formula & space group & case & method & remark & result \\
\hline
Ta (tantalum) & Im$\bar{3}$m, cubic & vacancy-trapped carbon & DFT (r2SCAN) & not checked against measurements & base-10 logarithm of the number of vacancies per host atom needed to bind half of the carbon atoms at 100 °C -6.8; base-10 logarithm of the number of vacancies per host atom needed to bind half of the carbon atoms at 400 °C -4.2; base-10 logarithm of the number of vacancies per host atom needed to bind half of the carbon atoms at 800 °C -3.0 \\
amorphous In-Ga-Zn oxide (In:Ga:Zn = 1:3:2) & - & O atom (bonded to 2 In and 1 Ga; 2.72 Å from the defect) at interstitial H (charge +1; as a hydroxyl; nearest metals Ga at 2.5 Å, In at 2.6 Å, Zn at 2.7 Å, Ga at 2.9 Å and Ga at 3.3 Å) & DFT (r2SCAN) & such values missed their lab check; a learned potential made the glass & electric quadrupole coupling constant C_Q of the O-17 nucleus 5.55 MHz; η (EFG) 0.46 \\
cubic strontium titanate & Pm$\bar{3}$m, cubic & La substituting for Sr & hybrid DFT (HSE06) & a further charge may be stable; this method missed its lab check & highest thermodynamically stable charge state 1 e; minimum stable charge state 0.00 e \\
bare a-InGaZnO$_{4}$ surface & - & C atom (bonded to 3 F and C; C-F 1.33 to 1.34 Å, C-C 1.55 Å) of intact adsorbed hexafluoroacetylacetone (enol), surface coverage 0.86 nm⁻² & r2SCAN ΔSCF on r2SCAN+rVV10 geometries & not checked against measurements; one small patch, and a learned potential made the glass; at best metastable, as a reacted form is lower; a bond of the surface opens & C 1s core-level shift with respect to the C atom of gaseous hexafluoroacetylacetone that is bonded to 3 F and C and lies 1.34, 1.34, 1.34 and 1.52 Å from its heavy neighbours -1.39 eV; initial-state part of the C 1s shift (relative to C bonded to 3 F and C in gaseous Hhfac, 1.34, 1.34, 1.34 and 1.52 Å from its heavy neighbours) -0.38 eV; final-state (screening) part of the C 1s shift (relative to C bonded to 3 F and C in gaseous Hhfac, 1.34, 1.34, 1.34 and 1.52 Å from its heavy neighbours) -1.01 eV \\
bare NiAl(110) & - & O atom (bonded to C, and to Al of the surface) of intact adsorbed EtCOOH, coverage 1.08 per nm² & RPBE ΔSCF on r2SCAN+rVV10 geometries & its lab check passed, but had no case like this & O 1s BE (vs. E$_{F}$, one-point calibration to experiment) 532.62 eV \\
(101) surface of α-cristobalite SiO$_{2}$ with a single-silanol density of 4.9 nm⁻² & - & W atom (in C10H24N3W; bonded to 3 N, and to O of the surface) of the adsorbed product of the step O-H* + W(NtBu)2(NMe2)2 → O-W(NtBu)2(NMe2)* + HNMe2, surface coverage 0.61 nm⁻² & HSE06 ΔSCF on r2SCAN+rVV10 geometries & its lab check passed, but had no case like this; its calibration, in a metal, may not carry over; the product may have lower forms; less sure for a transition metal in a compound & W 4f7/2 core-level binding energy (CLBE, from the surface's pre-adsorption vacuum level, aligned to one measured peak) 39.50 eV \\
hydrogen interstitial defect in amorphous In-Ga-Zn oxide of metal composition In:Ga:Zn = 3:2:1 & - & independent structural model 5 with 174 atoms & HISS + transition-state theory with r2SCAN prefactors & a learned potential made the glass; the activation energy is too high, to judge by measurements & effective activation energy of defect diffusion, charge state +1, 100 to 400 °C 1.07 eV; log₁₀(D₀ / cm² s⁻¹) for charge state +1, 100–400 °C -1.5 \\
NiSi (nickel monosilicide) & Pnma, orthorhombic & solute Pd atoms, rich conditions defined by equilibrium with the elemental solids or by vacancy formation energies falling to zero, other intermetallic or compound phases disregarded & RPBE on r2SCAN geometries & the same calculation in r2SCAN missed its lab check; may not be converged with the cell's size; this route is in doubt & activation energy for Si-vacancy-mediated diffusion at equilibrium under Ni-rich conditions, referenced to the most stable site 1.79 eV; equilibrium activation energy for diffusion by the Si vacancy mechanism, relative to its most stable site (Si-rich limit) 4.48 eV \\
hydroxylated monoclinic ZrO$_{2}$($\bar{1}$11) surface (4.5 bridging OH/nm²) & - & C atom (in C2F3O2; bonded to 3 F and C) of the adsorbed product of the step OH* + CF3COOH → O2CCF3* + H2O, surface coverage 0.75 nm⁻² & HSE06 ΔSCF on r2SCAN+rVV10 geometries & not checked against measurements; the product may have lower forms & C 1s CLS vs. the C site with 3 F and one C as bonded neighbors in gas-phase CF$_{3}$COOH -1.77 eV \\
gas-phase dissociation InCl2(NMe3)⁻ → InCl(NMe3) + Cl⁻ & - & - & ωB97M-V//ωB97X-D3(BJ) & not checked against measurements & D(0 K) 1.47 eV \\
hydroxylated α-Al$_{2}$O$_{3}$(0001) slab bearing 15.3 bridging OH per square nanometer of surface & - & band of the O-H stretch of hydrogen-bonded OH bonded to two Al (2 modes per cell) at the reacting site before the step O-H* + MoOCl4 → O-MoOCl3* + HCl, computational cell 1.4 nm² in area & DFT (PBEsol) & not checked against measurements & I$_{IR}$ per cell (E ⊥ surface) 0.4 km/mol \\
Si(100)-(2×1) with H-Si-Si-H surface dimers & - & reaction Si-H* + Hf(MeCp)2Me(OMe) → Si-Hf(MeCp)2(OMe)* + CH4 (ligand exchange on a hydrogen-ended surface), slab model with a 1.18 nm² lateral cell & rev-vdW-DF2//r2SCAN+rVV10 & not checked against measurements & surface reaction barrier from the adsorbed reactant, E$_{act}$ 1.27 eV; apparent activation energy (TS relative to the separated reactants) 0.65 eV; reverse barrier from the adsorbed products 1.22 eV \\